Simulation summary

1. InAl$_2$PSb$_2$ (No. 156): HSE06 ΔE$_f$ -0.3 eV per atom
2. SnSi$_3$C$_2$Ge$_2$ (11$\bar{2}$0) surface (No. 156), 9.0 Å film: PBEsol (remark: doubtful: the gap is so narrow that the bands may be crossed or inverted) calculated smallest direct gap 0.191 eV
3. Sc$_5$C (No. 166): PBEsol volume per atom 21 Å³ per atom
4. Nb$_2$Ru$_2$Au (No. 127), point defect Nb$_{Au}^{0}$, 30-atom cell: r²SCAN DOS within ~0.4 eV of E$_F$ 0.691 states/eV per atom
5. MgHgSe$_2$ (No. 1), point defect V$_{Hg}^{0}$ (site 1 of 2), 32-atom cell, from the pure elements: AM05 (remark: doubtful: it includes the strain energy of another functional's geometry) defect formation enthalpy ΔH$_f$ 1.5 eV
6. W3Cr (Fm-3m), (110) surface, 6.5 Å film: vdW-DF-cx (remark: doubtful) DOS within ~0.2 eV of E$_F$ 0.960 states/eV per atom
7. Sr$_2$Ca$_4$La (No. 156): MACE-MPA-0 (machine-learned potential) volume per atom 45 Å³ per atom
8. Ti$_8$C$_5$ (No. 166), point defect Rh$_{Ti}$ (3-fold site), 1 in 16: r2SCAN+SOC DOS within ~0.4 eV of E$_F$ 0.506 states/eV per atom
9. Rh$_2$Pt$_3$ (001) surface (No. 139), 9.7 Å film: PBEsol DOS within ~0.2 eV of E$_F$ 1.839 states/eV per atom
10. Ba$_3$Sr$_3$Sn$_2$O$_2$ (No. 166): vdW-DF2 ΔE$_f$ -1.7 eV per atom
11. In$_3$Ga$_2$Al$_3$P$_8$ (No. 6), point defect V$_{P}^{0}$ (site 4 of 8), 32-atom cell: TASK (remark: doubtful: the moment doesn't fit the electron count, so bands are partly filled on this k-mesh) net spin magnetisation per cell 0.556 μ_B, largest atomic spin magnetic moment 0.075 μ_B
12. NbSi3C4 (Pm), Ge substituting for C (site 1 of 8), 1 in 16: PET-OMat-S (machine-learned potential) substitution energy 3.2 eV